With DFT-r2SCAN, we obtain for La hopping between interstitial positions in sinoite (Si₂N₂O) (path: the lowest for long-range travel along one line, charge +3) (remark: not checked against measurements) a migration energy Em at ΔV/V0 = -1.5% (hydrostatic) of 1.632 eV, a migration energy Em at ΔV/V0 = +1.5% (hydrostatic) of 1.623 eV, a migration barrier Em (ε_biaxial = -2%, (001) plane) of 1.689 eV, a migration barrier Em (ε_biaxial = +2%, (001) plane) of 1.553 eV, a hopping barrier at ε = -1% under uniaxial stress σ ∥ [100] of 1.618 eV and a hopping barrier at ε = +1% under uniaxial stress σ ∥ [100] of 1.649 eV.